With HSE06 hybrid DFT, we obtain for the point defect O_i⁰ in calcite-type FeBO3 (40-atom cell, from the pure elements) (remark: doubtful: it includes the strain energy of another functional's geometry) a defect formation enthalpy ΔH_f of 3.42 eV.
With HSE06 hybrid DFT, we obtain for Bi2MgSr2(110) in #36 (9.4 Å film) a computed VBM–CBM gap of 0.88 eV.
Calculations on La6BiSe5 in C2/m with PET-OMAD-S (machine-learned potential) yield a lowest zone-center optical phonon frequency (negative if imaginary) of 58.46 1/cm.
With r2SCAN meta-GGA, we obtain for CuPd2Zr(001) in #59 (9.7 Å film) a near-Fermi-level density of states (DOS, window half-width ≈ 0.2 eV) of 0.544 states/eV per atom.
Calculations on Rh3Pd in P4/mmm with r2SCAN+SOC (remark: doubtful: it includes the strain energy of another functional's geometry) yield an E_form of 0.05 eV per atom.
With DFT-LDA, we obtain for a 2D sheet of SnPbS2 in #14 (1 layer) (remark: doubtful: it includes the strain energy of another functional's geometry) an E_form of -0.42 eV per atom.
Calculations on a 2D sheet of GaInSeTe in #156 (1 layer) with DFT-LDA (remark: doubtful) yield an ionisation energy of 5.51 eV.
Calculations on a sheet of ZrCl with vdW-DF2 yield a work function of 4.58 eV.